Y6Zn2Bi (space group Immm) was studied in r2SCAN, where its unscreened plasma energy of the conduction electrons equals 1.47 eV, its lowest bare plasma energy over all polarisations equals 1.21 eV, its lowest bulk plasmon energy equals 12.86 eV, its LSPR quality factor −ε′/ε″ (λ = 633 nm) equals 0.12, its fraction of incident sunlight absorbed by an opaque specimen equals 45 % and its daylight transmission at 10 nm thickness equals 34 %.

Within r2SCAN, RuPt6Zn (space group P4/mmm) is found to have an unscreened plasma energy of the conduction electrons of 5.36 eV, a lowest bare plasma energy over all polarisations of 4.74 eV, a LSPR quality factor −ε′/ε″ (λ = 633 nm) of 0.36, a fraction of incident sunlight absorbed by an opaque specimen of 30 %, a daylight transmission at 10 nm thickness of 13 % and a bandwidth of hyperbolic dispersion of 0.00 eV.

TiRh5Zn4 (space group P4/mmm) was studied in r2SCAN, where its unscreened plasma energy of the conduction electrons equals 4.94 eV, its lowest bare plasma energy over all polarisations equals 4.15 eV, its lowest bulk plasmon energy equals 12.71 eV, its fraction of incident sunlight absorbed by an opaque specimen equals 41 %, its daylight transmission at 10 nm thickness equals 24 % and its bandwidth of hyperbolic dispersion equals 0.00 eV.

Within r2SCAN, V6C3N (space group R3) is found to have an unscreened plasma energy of the conduction electrons of 3.23 eV, a lowest bare plasma energy over all polarisations of 2.75 eV, a lowest bulk plasmon energy of 13.38 eV, a LSPR quality factor −ε′/ε″ (λ = 633 nm) of 0.08, a fraction of incident sunlight absorbed by an opaque specimen of 40 % and a daylight transmission at 10 nm thickness of 20 %.

Within r2SCAN, RhAl5 (space group I4/mcm) is found to have an unscreened plasma energy of the conduction electrons of 3.09 eV, a lowest bare plasma energy over all polarisations of 2.90 eV, a lowest bulk plasmon energy of 17.51 eV, a fraction of incident sunlight absorbed by an opaque specimen of 43 %, a daylight transmission at 10 nm thickness of 16 % and a bandwidth of hyperbolic dispersion of 0.00 eV.

Within r2SCAN, Sc2CoAu (space group P4/mmm) is found to have an unscreened plasma energy of the conduction electrons of 4.84 eV, a lowest bare plasma energy over all polarisations of 4.55 eV, a lowest bulk plasmon energy of 12.60 eV, a fraction of incident sunlight absorbed by an opaque specimen of 48 %, a daylight transmission at 10 nm thickness of 37 % and a bandwidth of hyperbolic dispersion of 0.00 eV.

nickel(II) sulfide (NiS) (space group P63/m) was studied in r2SCAN, where its unscreened plasma energy of the conduction electrons equals 3.03 eV, its lowest bare plasma energy over all polarisations equals 2.45 eV, its lowest bulk plasmon energy equals 19.48 eV, its LSPR quality factor −ε′/ε″ (λ = 633 nm) equals 0.54, its fraction of incident sunlight absorbed by an opaque specimen equals 39 % and its daylight transmission at 10 nm thickness equals 39 %.

vanadium monoboride (VB) (space group I41/amd) was studied in r2SCAN, where its unscreened plasma energy of the conduction electrons equals 3.87 eV, its lowest bare plasma energy over all polarisations equals 3.81 eV, its fraction of incident sunlight absorbed by an opaque specimen equals 43 %, its daylight transmission at 10 nm thickness equals 20 %, its bandwidth of hyperbolic dispersion equals 0.00 eV and its average interband ε₂ between 800 and 2500 nm equals 40.

Within r2SCAN+rVV10, Sr2CaSnN (space group P4/mmm) is found to have an unscreened plasma energy of the conduction electrons of 2.71 eV, a lowest bare plasma energy over all polarisations of 2.16 eV, a lowest bulk plasmon energy of 2.09 eV, a photon-energy span of the clear window above the plasmon of 0.00 eV, a fraction of incident sunlight absorbed by an opaque specimen of 65 % and a daylight transmission at 10 nm thickness of 69 %.

Within r2SCAN, Ti6PtSe2 (space group P-62m) is found to have an unscreened plasma energy of the conduction electrons of 2.76 eV, a lowest bare plasma energy over all polarisations of 1.65 eV, a lowest bulk plasmon energy of 10.92 eV, a LSPR quality factor −ε′/ε″ (λ = 633 nm) of 0.20, a fraction of incident sunlight absorbed by an opaque specimen of 39 % and a daylight transmission at 10 nm thickness of 21 %.

Within r2SCAN, Y4AgZnAl2 (space group R-3m) is found to have an unscreened plasma energy of the conduction electrons of 3.05 eV, a lowest bulk plasmon energy of 12.40 eV, a fraction of incident sunlight absorbed by an opaque specimen of 47 %, a daylight transmission at 10 nm thickness of 25 %, a bandwidth of hyperbolic dispersion of 0.00 eV and an average interband ε₂ between 800 and 2500 nm of 24.

Within r2SCAN, HfZrNbAu (space group P4mm) is found to have an unscreened plasma energy of the conduction electrons of 5.24 eV, a lowest bare plasma energy over all polarisations of 4.57 eV, a lowest bulk plasmon energy of 13.99 eV, a LSPR quality factor −ε′/ε″ (λ = 633 nm) of 0.27, a fraction of incident sunlight absorbed by an opaque specimen of 38 % and a daylight transmission at 10 nm thickness of 26 %.

Y2AuZn (space group P4/mmm) was studied in r2SCAN, where its unscreened plasma energy of the conduction electrons equals 3.95 eV, its lowest bare plasma energy over all polarisations equals 3.60 eV, its lowest bulk plasmon energy equals 12.25 eV, its LSPR quality factor −ε′/ε″ (λ = 633 nm) equals 0.15, its fraction of incident sunlight absorbed by an opaque specimen equals 44 % and its daylight transmission at 10 nm thickness equals 38 %.

Within r2SCAN, Ca4Ir8P7 (space group P21/m) is found to have an unscreened plasma energy of the conduction electrons of 2.30 eV, a lowest bare plasma energy over all polarisations of 1.37 eV, a lowest bulk plasmon energy of 20.39 eV, a fraction of incident sunlight absorbed by an opaque specimen of 51 %, a daylight transmission at 10 nm thickness of 29 % and a bandwidth of hyperbolic dispersion of 0.00 eV.

Within r2SCAN, La3Rh2Ga4 (space group C2/m) is found to have an unscreened plasma energy of the conduction electrons of 2.66 eV, a lowest bare plasma energy over all polarisations of 2.31 eV, a lowest bulk plasmon energy of 12.86 eV, a LSPR quality factor −ε′/ε″ (λ = 633 nm) of 0.13, a fraction of incident sunlight absorbed by an opaque specimen of 43 % and a daylight transmission at 10 nm thickness of 28 %.

Within r2SCAN, LaY4Al5 (space group P4/mmm) is found to have an unscreened plasma energy of the conduction electrons of 3.21 eV, a lowest bare plasma energy over all polarisations of 2.49 eV, a lowest bulk plasmon energy of 13.19 eV, a LSPR quality factor −ε′/ε″ (λ = 633 nm) of 0.11, a fraction of incident sunlight absorbed by an opaque specimen of 41 % and a daylight transmission at 10 nm thickness of 17 %.